Simulation summary

Within r²SCAN+SOC, Na2C2O4N8·3H2O in C2 is found to have a r2SCAN band gap with spin-orbit coupling of 1.80 eV.